Computed values

According to GAM, the (001) surface of BeTlBr3 (space group C2/m) (10.8 Å film) has an electron affinity χ of 2.8 eV.

According to HSE12s, the (11-20) surface of BaSrNCl (space group R3m) (11.8 Å film) has an electron affinity χ of 1.2 eV.

At the HSE06 level, the (110) facet of CaIrO3-type magnesium metagermanate (thickness t = 8.1 Å) shows an electron affinity χ of 3.3 eV.

According to HISS, the (001) facet of silver selenate (Ag2SeO4) (space group Fddd) (thickness t = 6.3 Å) has an electron affinity χ of 4.6 eV.

According to r2SCAN, the (100) facet of OsSbTe (space group P2_1/c) (thickness t = 12.1 Å) has an electron affinity χ of 4.6 eV.

According to PBEsol+D3(BJ), the (11-20) facet of SrCaNI (space group R-3m) (thickness t = 7.7 Å) has an electron affinity χ of 1.7 eV.

At the HSEsol level, the (010) facet of Y2CrMnO6 (space group P2_1/c) (thickness t = 5.6 Å) (remark: not the ground state) shows an electron affinity χ of 3.0 eV.

According to LDA, the (10-10) surface of Ga3As2Sb (space group P31m) (6.2 Å film) has an electron affinity χ of 4.8 eV.